Calculated properties

* ordered V₂CoNiSi₁.₅Ge₀.₅ in #42: BLYP (remark: doubtful: it includes the strain energy of another functional's geometry) enthalpy of mixing ΔH_mix from the P4̄m2 end members V₂CoNiSi₂ and V₂CoNiGe₂ -1.716 meV per atom